First-principles data

PBEsol at r2SCAN's lattice gives a complex of H in an interstitial position and F substituting for O in alpha-Al2O3 (charge -2, C1 symmetry) a length of the shortest H–Al bond at the defect center in a supercell of 80 lattice sites with single-k-point sampling of 1.568 Å and a length of the shortest F–Al bond at the defect center in a supercell of 80 lattice sites with single-k-point sampling of 1.720 Å.